Computed values

* glassy Ga2O3, Ga atom (neighbours O at 1.85, 1.89 and 1.98 Å; nearest metal Ga at 3.14 Å; 2.42 Å from the defect) with the most spin in its sphere at an O vacancy with one H 3.4 Å away (charge 0; as H on metal; the missing O was bonded to 3 Ga; the metals nearest to the vacant site are Ga at 2.2 Å, Ga at 2.4 Å, Ga at 2.6 Å, Ga at 3.1 Å and Ga at 3.3 Å): r2SCAN (remark: not checked against measurements; a learned potential made the glass; this method's Ga and In couplings were 30 to 70% too small in two measured radicals; the isotropic part lacks core polarization; this form is never the stable one in HSE06) isotropic hyperfine parameter for ⁶⁹Ga 4530 MHz, ⁶⁹Ga principal HFCC (smallest in magnitude) 4445 MHz, gallium-69 principal hyperfine parameter A of intermediate magnitude 4446 MHz, largest-magnitude principal value of the ⁶⁹Ga hyperfine tensor 4699 MHz
* amorphous gallium zinc oxide with an atomic Ga:Zn ratio of 5:1, Ga atom (neighbours O at 1.84, 1.84 and 1.86 Å; nearest metal Ga at 2.70 Å; 1.93 Å from the defect) with the most spin in its sphere at an O vacancy holding one H (charge 0; as H on metal; the missing O was bonded to 3 Ga and 1 Zn; nearest metals Ga at 1.6 Å, Ga at 1.9 Å, Ga at 2.0 Å, Zn at 2.6 Å and Ga at 3.5 Å): HSE06 on r2SCAN geometries (remark: not checked against measurements; a learned potential made the glass; this method's Ga and In couplings were 30 to 70% too small in two measured radicals; the isotropic part lacks core polarization; this form is never the stable one in HSE06) isotropic hyperfine parameter for ⁶⁹Ga 2054 MHz, ⁶⁹Ga principal HFCC (smallest in magnitude) 1974 MHz, gallium-69 principal hyperfine parameter A of intermediate magnitude 1978 MHz, largest-magnitude principal value of the ⁶⁹Ga hyperfine tensor 2208 MHz
* amorphous In-Ga oxide (In:Ga = 1:5), Ga atom (neighbours O at 1.82, 1.90, 1.95 and 1.99 Å; nearest metal Ga at 2.90 Å; 2.13 Å from the defect) at an O vacancy holding one H (charge 0; as H on metal; the missing O was bonded to 3 Ga; nearest metals Ga at 1.8 Å, Ga at 2.1 Å, Ga at 2.1 Å, In at 3.2 Å and Ga at 3.4 Å): LAK on r2SCAN geometries (remark: not checked against measurements; a learned potential made the glass; it may ionize in a larger cell; the isotropic part lacks core polarization; this form is never the stable one in HSE06) isotropic hyperfine parameter for ⁶⁹Ga 500 MHz, ⁶⁹Ga principal HFCC (smallest in magnitude) 477 MHz, gallium-69 principal hyperfine parameter A of intermediate magnitude 481 MHz, largest-magnitude principal value of the ⁶⁹Ga hyperfine tensor 542 MHz
* amorphous gallium zinc oxide with an atomic Ga:Zn ratio of 1:1, Ga atom (neighbours O at 1.86, 1.87 and 2.06 Å; nearest metal Ga at 3.01 Å; 1.84 Å from the defect) with the most spin in its sphere at an O vacancy holding one H (charge 0; as H on metal; the missing O was bonded to 2 Ga and 1 Zn; nearest metals Ga at 1.8 Å, Ga at 1.8 Å, Ga at 3.5 Å, Zn at 3.6 Å and Zn at 3.6 Å): LAK on r2SCAN geometries (remark: not checked against measurements; a learned potential made the glass; the isotropic part lacks core polarization; this form is never the stable one in HSE06) isotropic hyperfine parameter for ⁶⁹Ga 4533 MHz, ⁶⁹Ga principal HFCC (smallest in magnitude) 4459 MHz, gallium-69 principal hyperfine parameter A of intermediate magnitude 4465 MHz, largest-magnitude principal value of the ⁶⁹Ga hyperfine tensor 4676 MHz
* amorphous oxide with a metal composition of In:Ga:Zn = 1:1:2, Ga atom (neighbours O at 1.83, 1.83, 1.86 and 1.88 Å; nearest metal In at 3.18 Å; 7.27 Å from the defect) at an O vacancy (charge +1; the missing O was bonded to 2 Ga and 1 Zn; nearest metals Ga at 1.9 Å, Zn at 2.3 Å, Ga at 2.4 Å, Zn at 3.1 Å and Ga at 3.5 Å): HSE06 on r2SCAN geometries (remark: not checked against measurements; a learned potential made the glass; this method's Ga and In couplings were 30 to 70% too small in two measured radicals; the isotropic part lacks core polarization; this form is never the stable one in HSE06) isotropic hyperfine parameter for ⁶⁹Ga 113 MHz, ⁶⁹Ga principal HFCC (smallest in magnitude) 107 MHz, gallium-69 principal hyperfine parameter A of intermediate magnitude 108 MHz, largest-magnitude principal value of the ⁶⁹Ga hyperfine tensor 124 MHz